Computed values

compound & space group & case & method & remark & result \\
\hline
CaIrB & C2/m & (100) surface, 10.5 Å film & PBEsol & - & calculated bandgap 0.00 eV \\
Cd$_2$Zn$_{25}$ & C2/m & small pair separation & r²SCAN+D3(BJ)+SOC & doubtful: it includes the strain energy of another functional's geometry & pair association energy (negative favors association) 0.016 eV \\
(010) La$_2$LiO$_3$H surface & Immm & d$_{slab}$ = 5.6 Å & PBEsol & - & surface energy γ 1.17 J/m² \\
(10$\bar{1}$0) SnPd$_2$ surface & P$\bar{6}$2m & d$_{slab}$ = 12.8 Å & PBEsol & - & electron work function 4.73 eV \\